Formula & Symmetry & Theory & Remark & Result \\
\hline
trigonal WIn2O4 & P-3m1, No. 164 & TASK & - & calculated energy difference ΔEg between the smallest direct and fundamental band gaps in TASK 0.45 eV \\
(0001)-oriented trigonal GaLi2C3 surface & P-3m1, No. 164 & r2SCAN & perhaps lowered by a distortion & surface energy σ 0.29 J/m^2 \\
hexagonal AlMgY & P63/mmc, No. 194 & PBEsol & - & atomic volume 22.8 Å³/atom \\
rhombohedral Rh5Ga3O12 & R3, No. 146 & r2SCAN & - & G-modulus 98 GPa; Young modulus 258 GPa \\
orthorhombic CdRaSiS4 & Ama2, No. 40 & r²SCAN+rVV10 & - & ΔHf -1.33 eV/atom \\
tetragonal IrTiMgO6 & P42nm, No. 102 & r²SCAN+U & - & calculated bandgap 0.26 eV \\
Ca2V5O14 & P1 & r²SCAN+U & - & atomic volume 14.7 Å³/atom \\
(100)-oriented cubic Hf6MgN8 surface & Fm-3m, No. 225 & r2SCAN & - & surface energy σ 1.50 J/m^2 \\
tetragonal AlZn2CuTe4 & I-4, No. 82 & r²SCAN+rVV10 & - & calculated bandgap 1.55 eV \\
orthorhombic FePbCs4O6 & Amm2, No. 38 & r²SCAN+U & - & largest local moment 3.19 μB; saturation magnetisation μ_0M_s 0.00 T; energy of the lowest non-ferromagnetic order relative to the ferromagnetic state -6 meV per magnetic atom \\
tetragonal BeSiP2 & P-4m2, No. 115 & r²SCAN, of the electrons alone, at long wavelengths & - & birefringence δ 0.014; refractive index 2.946 \\
rhombohedral ZnSi22P6H6 & R-3, No. 148 & r2SCAN & - & ΔHf -0.01 eV/atom \\